Simulation summary

* V₃AuN (Pm3̄m, No. 221): DFT (r2SCAN) R(450 nm) 48 %, R(550 nm) 56 %, R(633 nm) 55 %, R(650 nm) 54 %
* VPt₇ (I4/mmm, No. 139): DFT (r2SCAN) R(450 nm) 68 %, R(550 nm) 70 %, R(633 nm) 74 %, R(650 nm) 74 %
* La₂RhGa (P2₁/m, No. 11): DFT (r2SCAN) R(450 nm) 49 %, R(550 nm) 48 %, R(633 nm) 53 %, R(650 nm) 54 %
* MgAg₅In₂ (I4/mmm, No. 139): DFT (r2SCAN) R(450 nm) 62 %, R(550 nm) 78 %, R(633 nm) 85 %, R(650 nm) 85 %
* Pd₄Pt₂In (C2/m, No. 12): DFT (r2SCAN) R(450 nm) 62 %, R(550 nm) 67 %, R(633 nm) 70 %, R(650 nm) 70 %
* AuBe5 (F-43m): DFT (r2SCAN) R(450 nm) 42 %, R(550 nm) 38 %, R(633 nm) 34 %, R(650 nm) 34 %
* Sc₄Cu₃Ag (Pmmm, No. 47): DFT (r2SCAN) R(450 nm) 31 %, R(550 nm) 36 %, R(633 nm) 46 %, R(650 nm) 48 %
* ditantalum silicide (Ta₂Si) (I4/mcm, No. 140): DFT (r2SCAN) R(450 nm) 51 %, R(550 nm) 51 %, R(633 nm) 50 %, R(650 nm) 50 %
* Sc₄CuZn (P4/mmm, No. 123): DFT (r2SCAN) R(450 nm) 44 %, R(550 nm) 52 %, R(633 nm) 49 %, R(650 nm) 48 %
* Pd₇Ga₂Sn (I4/mmm, No. 139): DFT (r2SCAN) R(450 nm) 56 %, R(550 nm) 58 %, R(633 nm) 59 %, R(650 nm) 60 %
* La2Rh2Sn3 (C2/m): DFT (r2SCAN) R(450 nm) 47 %, R(550 nm) 51 %, R(633 nm) 51 %, R(650 nm) 51 %
* filled skutterudite BaIr₄As₁₂: DFT (r2SCAN) R(450 nm) 47 %, R(550 nm) 42 %, R(633 nm) 38 %, R(650 nm) 37 %
* SrCaCuAu (Amm2, No. 38): DFT (r2SCAN) R(450 nm) 49 %, R(550 nm) 57 %, R(633 nm) 50 %, R(650 nm) 51 %
* Ta₂NbMn₃ (P4/mmm, No. 123): DFT (r2SCAN) R(450 nm) 62 %, R(550 nm) 62 %, R(633 nm) 59 %, R(650 nm) 59 %
* Ni₂CoTe₂ (Ibam, No. 72): DFT (r2SCAN) R(450 nm) 52 %, R(550 nm) 56 %, R(633 nm) 60 %, R(650 nm) 60 %
* La₂ZrAu₃Al₄ (P4̄m2, No. 115): DFT (r2SCAN) R(450 nm) 49 %, R(550 nm) 51 %, R(633 nm) 57 %, R(650 nm) 57 %
* Ni2InSn (Pmm2): DFT (r2SCAN) R(450 nm) 39 %, R(550 nm) 45 %, R(633 nm) 61 %, R(650 nm) 63 %
* CaAu (Cmcm, No. 63): DFT (r2SCAN) R(450 nm) 40 %, R(550 nm) 40 %, R(633 nm) 62 %, R(650 nm) 63 %
* Ni2Ge (Pmmn): DFT (r2SCAN) R(450 nm) 45 %, R(550 nm) 55 %, R(633 nm) 61 %, R(650 nm) 61 %
* vanadium disilicide (VSi₂) (I4/mmm, No. 139): DFT (r2SCAN) R(450 nm) 45 %, R(550 nm) 45 %, R(633 nm) 38 %, R(650 nm) 37 %
* Ti₃MoRh₂ (P4/mmm, No. 123): DFT (r2SCAN) R(450 nm) 50 %, R(550 nm) 56 %, R(633 nm) 61 %, R(650 nm) 61 %
* Co₄InSn₆ (I4̄2m, No. 121): DFT (r2SCAN) R(450 nm) 50 %, R(550 nm) 50 %, R(633 nm) 48 %, R(650 nm) 48 %
* NiIrTe₆ (R3̄, No. 148): DFT (r2SCAN) R(450 nm) 58 %, R(550 nm) 63 %, R(633 nm) 66 %, R(650 nm) 66 %
* Sc₃Ru₃Ge₂P (P6̄2m, No. 189): DFT (r2SCAN) R(450 nm) 46 %, R(550 nm) 47 %, R(633 nm) 50 %, R(650 nm) 50 %